Computed values

[LAK ΔSCF on r2SCAN geometries] amorphous form of InGaZnO4, Zn atom (neighbours O at 1.94, 2.02, 2.08 and 2.24 Å; H at 1.78 Å; nearest metal Zn at 2.93 Å; 1.78 Å from the defect) at interstitial H (charge -1; as H on metal; nearest metals Zn at 1.8 Å, Ga at 1.8 Å, In at 2.1 Å, In at 2.7 Å and Zn at 3.1 Å) (remark: not checked against measurements; a learned potential made the glass; usually not the lowest form at this charge; without the cell's charged background, about 0.2 eV higher per unit of positive charge): Zn 2p XPS binding energy shift vs. the mean over Zn atoms in the defect-free film = -0.54 eV